Calculated properties

Sc4RhPd3 (P4/mmm), (110) surface, 6.8 Å film
functional: r²SCAN+SOC
E_vac − E_F: 3.8 eV

O4 Ta1 W1 (Cm, no. 8), atomically thin sheet, 1 layer
functional: HISS
calculated E_gap: 0.0 eV

Pt1 Ru1 (P4/nmm, no. 129), Pt-site Ni, 1 in 16
functional: DFT-r2SCAN
cell parameter a: 2.704 angstrom
c-axis length: 7.803 angstrom
average distance from the dopant site to its 12 nearest neighbors: 2.735 angstrom
per-atom volume change ΔV/V_0: -0.874 %

Bi1 Ge1 Li1 Te3 (P3m1, no. 156), neutral Te antisite on the Bi site, 24-atom cell
functional: DFT (LDA)
calculated largest energy gap near the Fermi level: 0.285 eV
calculated energy of the lowest unoccupied state relative to the highest occupied state: 0.000 eV

reidite (ZrSiO₄), Si-site Se, 1 in 4
functional: DFT-r2SCAN
calculated largest energy gap near the Fermi level: 3.340 eV
calculated energy of the lowest unoccupied state relative to the highest occupied state: 3.340 eV
expt.: undoped ZrSiO4 (phase not stated): band gap = 6.5 eV (approximate)

Au3 In2 Pd2 (C2/m, no. 12)
functional: vdW-DF-C09
remark: doubtful: it includes the strain energy of another functional's geometry
formation energy per atom: -0.3 eV/atom

ordered Mg₀.₅Zn₀.₅Se₀.₇₅Te₀.₂₅ (Cm, no. 8)
functional: DFT-HSE06
V/N: 26 Å3/atom

Co2 Cu1 Ni1(100) slab (I4̄m2, no. 119), 3.5 Å film
functional: DFT-HSE06
density of states within about 0.2 eV of the Fermi energy: 0.160 states/eV per atom
spin polarisation near the Fermi level: 36.85 %
largest local magnetic moment (spin contribution): 2.122 μ_B

Rh1 Y1 Zn4 (F4̄3m, no. 216)
functional: PBEsol+DMFT
maximum long-time d-shell magnetic moment in the paramagnetic phase: 0.008 μ_B
highest instantaneous on-site magnetic moment of the d electrons: 1.124 μ_B

trigonal Se (P3121), Ag substituting for Se, 3.7% Ag
functional: r²SCAN+D3(BJ)
cell parameter a: 4.232 angstrom
c-axis length: 5.022 angstrom
average distance from the dopant site to its 2 nearest neighbors: 2.611 angstrom
per-atom volume change ΔV/V_0: -3.558 %

Cd1 Mg1 S3 Zn1(101̄0) slab (P6₃mc, no. 186), 6.9 Å film
functional: HSE03
VBM depth below vacuum: 4.9 eV

Ni1 Pd5 (R32, no. 155)
functional: MACE-MPA-0 (machine-learned potential)
wavenumber of the lowest-lying optical phonon at the Brillouin zone centre (negative if imaginary): 67.23 cm^-1